First-principles data

crystal & space group & functional & modulus of rigidity (G) [GPa] & modulus of elasticity in tension [GPa] \\
\hline
Sc$_8$As$_3$Se$_4$ & C2/m & DFT-r2SCAN & 54 & 132 \\
DyFe5B2 & No. 71 & DFT-r2SCAN & 103 & 258 \\
Sc4HfN4 & I4/m & r2SCAN+rVV10 & 130 & 315 \\
V$_4$Mg$_2$O$_9$ & C2/c & DFT-r2SCAN & 96 & 248 \\
TmCuGa3 & No. 107 & DFT-r2SCAN & 55 & 140 \\
Ta18AlGe11 & C2 & DFT-r2SCAN & 100 & 257 \\
Na2Mg(CO3)2 & R-3 & r2SCAN+rVV10 & 43 & 110 \\
HfAgRbTe$_3$ & P2$_1$/m & r2SCAN+rVV10 & 14 & 36 \\
Li5YS4 & P2/m & DFT-r2SCAN & 32 & 79 \\
Zn$_2$MgP$_2$ & P$\bar{3}$m1 & DFT-r2SCAN & 44 & 111 \\
Ga$_3$SbTe$_3$ & Cm & r2SCAN+rVV10 & 23 & 56 \\
Sc$_2$LiO$_3$ & Cmmm & r2SCAN+rVV10 & 122 & 298 \\